{"formula": "Ba2La2O2Se3", "sg": "C2/m", "xc": "PBEsol", "remark": "doubtful", "hole effective mass (harmonic mean over directions) [m_e]": 0.637}
{"formula": "ordered Cd0.5Hg0.5S", "sg": "R3m", "case": "same cell size and shape as CdHgSe2", "xc": "HLE17", "computed band-gap energy [eV]": 0.78}